Computed values

N_O in a stack of (010)-oriented m-HfO<sub>2</sub> between (001)-oriented TiN electrodes with an O excess of 7.5 nm⁻², interface #1, 10.0 Å from the electrode's outermost atomic layer, in the monoclinic phase of HfO<sub>2</sub>, CN = 3 (Hf), 9.4×10¹³/cm² by LAK (remark: one site in one model) => defect charge q for the Fermi level at that of the electrode -1 e, defect-to-electrode electron transfer (Bader charge analysis) -0.36, charge state of the N atom by Bader charge partitioning -1.72 e
La-substituted Zr site in an a-ZrO<sub>2</sub> stack with TiN(001) electrodes on both sides and 5.2 more O per square nanometre, interface #1, 8.9 Å from the electrode's outermost atomic layer, in amorphous ZrO<sub>2</sub>, CN = 6 (O), 8.6×10¹³/cm² by LAK (remark: one site in one model; the charge is unsure) => defect charge q for the Fermi level at that of the electrode -1 e